We ran r2SCAN+rVV10 on Rb3HS (space group P-1) and found that its energy spacing of the two uppermost valence bands is 0.01 eV.

We ran r2SCAN on CoNiSi (space group Pnma) (remark: metallic, and in good metals electrons carry most of the heat) and found that its K/μ is 2.23, its longitudinal sound velocity is 6.65 km/s, its transverse sound velocity is 3.52 km/s, its Debye velocity is 3.94 km/s, its Debye temperature θD is 533 K and its κph,min is 1.6 W/m·K.

We ran r2SCAN on Ti2S3 (space group C2/m) and found that its compression modulus is 85 GPa.

When monoclinic SrBOF₃ (space group P2₁/c) is calculated with r2SCAN, the compression modulus is 57 GPa.

When tetragonal Sc₂Ir₅B₂P (space group P4/mbm) is calculated with r2SCAN, the partial DOS of Sc 3d states at EF per eV and Sc atom is 0.13, the partial DOS of Ir 5d states at EF per eV and Ir atom is 0.22, the partial DOS of B 2p states at EF per eV and B atom is 0.079 and the partial DOS of P 3p states at EF per eV and P atom is 0.14.

We ran r2SCAN shifted to the HSE06 gap on cubic MoSCl (space group F-43m) and found that its refractive index in the long-wavelength limit is 2.91, its electronic contribution to the dielectric constant is 8.49, its refractive index at 589 nm is 3.34, its direct absorption edge (α = 1 μm⁻¹) is 2.10 eV, its theoretical absorption threshold measured from the band-gap energy is 0.27 eV and its direct absorption edge (α = 10 μm⁻¹) is 2.52 eV.

We ran r2SCAN+U+rVV10 on triclinic NaVBr₄ (space group P-1) and found that its saturation magnetisation μ_0M_s is 0.14 T.

When tetragonal FrLiCdPo₂ (space group I-4m2) is calculated with r2SCAN+rVV10 shifted to the HSE06 gap, the refractive index in the long-wavelength limit is 2.63, the electronic contribution to the dielectric constant is 6.94, the refractive index at 589 nm is 2.93, the birefringence in the long-wavelength limit is 0.004, the birefringence value (Δn) at λ = 589 nm is 0.077 and the direct absorption edge (α = 1 μm⁻¹) is 1.38 eV.

When orthorhombic Sr₃WO₅Cl₂ (space group Cmcm) is calculated with r2SCAN, the formation enthalpy is -2.95 eV atom⁻¹.

When rhombohedral CrTa₃(PO₄)₆ (space group R3) is calculated with r2SCAN+U shifted to the HSE06 gap, the refractive index in the long-wavelength limit is 1.72, the electronic contribution to the dielectric constant is 2.95, the refractive index at 589 nm is 1.75, the birefringence in the long-wavelength limit is 0.008, the birefringence value (Δn) at λ = 589 nm is 0.009 and the Abbe number is 37.

We ran r2SCAN+rVV10 on monoclinic Na₅UTe₅ (space group C2/m) and found that its effective hole mass along a direction tilted 13° from the c axis is 1.0 m_0, its hole effective mass along the b axis is 3.1 m_0 and its effective mass of holes at 13° to the bc-plane normal is 3.3 m_0.

When monoclinic Sr₂Ca₃Pt₄ (space group P2₁/c) is calculated with r2SCAN, the N(EF) is 0.36 per eV per atom.